DFT results

CaPbS2 in R-3m; r2SCAN+rVV10+SOC; average electron effective mass: 0.30 m₀
SnRhZrLi in F-43m; LDA; hole eff. mass (directional harmonic avg.): 0.941 m₀; VRH shear modulus G: 74.79 GPa; E_Hill: 191.8 GPa; elastic stiffness coefficient c11: 212.8 GPa; elastic stiffness coefficient c12: 113.7 GPa
Ni3Ba in R-3m, +1% uniaxial strain along [0001]; r2SCAN; lowest optical-branch frequency at the BZ center (negative for an imaginary mode): 44.97 cm⁻¹
W2Ru2CN in I-4m2; HSE06; calculated band gap Eg: 0.00 eV